1. electron-impact dissociative attachment of RuF2Cl2 gas forming RuFCl2 and F⁻: CCSD(T)//ωB97X-D3(BJ) (remark: not checked against measurements; some of this molecule's thresholds have a large triples correction; a ground state's spin is unsure) thermochemical threshold energy at 0 K -0.24 eV
2. ZrO2:Ce (12.5 cat%) in the monoclinic P21/c phase, ε_xx = ε_yy = -2% referred to the polar phase's (001) plane, this phase's own lowest-energy orientation, one SQS realization, Zr28Ce4O64: r2SCAN+rVV10 (remark: the monoclinic phase is strongly distorted) monoclinic angle 98.2 degrees, volume per cation site 35.16 Å³, mean in-plane stress (positive if tensile) -6.7 GPa
3. substitutional chlorine impurity (Cl_O) in low-density (4.75 g cm⁻³) amorphous InGaZnO4, parent site O, CN = 3: Ga (1.80 Å), Zn (1.91 Å), Zn (2.10 Å): HSE06 (relaxed in HSE06) (remark: a learned potential made the glass; not checked against measurements; one site in one model) reaction energy of filling the O vacancy (negative if favourable) (from ½Cl2, charge 0 when empty and +1 when filled, Fermi level at the conduction band minimum) -2.00 eV, reaction energy of filling the O vacancy (negative if favourable) (from ½Cl2, charge +2 when empty and +1 when filled, Fermi level at the conduction band minimum) -4.10 eV
4. amorphous In-Ga-Zn-O (In:Ga:Zn = 2:1:2), Zn atom (bonded to 4 O; 3.15 Å from the defect) at an O vacancy holding two H (charge +2; as one H on metal and a hydroxyl; the missing O was bonded to 2 In, 1 Ga and 1 Zn; nearest metals Zn at 1.9 Å, In at 2.2 Å, Ga at 2.4 Å, In at 2.6 Å and Zn at 3.2 Å): HSE06 on r2SCAN geometries (remark: such values missed their lab check; a learned potential made the glass; the sign means little, as η is near 1) quadrupole coupling C_Q of ⁶⁷Zn -22.3 MHz
5. clean Ru(0001), (2,4-dimethylpentadienyl)(ethylcyclopentadienyl)ruthenium adsorbed on a full inhibitor layer of 3-hexyne (bound by hexyne → C6H9* + ½ H2; 3.2 per nm²), 1.57 nm² supercell: transition-state theory on rev-vdW-DF2//r2SCAN+rVV10 (remark: not checked against measurements; with estimated vibrations) log10 of the rate constant of molecular desorption in s⁻¹ (150 °C) 12.9
6. free-standing (-101) slab of monoclinic (P21/c) ZrO2 with 10 cation layers, pristine surface: one-shot HSE06 on r2SCAN+rVV10 orbitals and geometries (remark: not checked against measurements; the k-mesh can miss a band edge) electron affinity (from the bulk band edge, mean of both faces) 1.98 eV
7. AlHCl2(ads) on Al3Ta(110) with Al termination: detailed balance with unit sticking on optB88-vdW//rev-vdW-DF2 (remark: the same calculation in rev-vdW-DF2 missed its lab check on binding energies) log10 of the desorption rate constant in s⁻¹ (200 °C) -4.9, log10 of the desorption rate constant in s⁻¹ (300 °C) -1.1, log10 of the desorption rate constant in s⁻¹ (400 °C) 1.5
8. β-Si3N4(0001) with 6.0 OH/nm² and 6.0 NH/nm², H2O adsorbed on a full inhibitor layer of (dimethylamino)trimethylsilane (bound by SiMe3(NMe2) + H* → SiC3H9* + C2H7N; 2.0 per nm²), A = 1.50 nm², P = 10 Pa: transition-state theory on rev-vdW-DF2//r2SCAN+rVV10 (remark: r2SCAN+rVV10 missed its lab check on layers' densities and losses; the slab has a lower form) log10 of the equilibrium fractional coverage by the intact molecule, ignoring reactions (250 °C) -9.1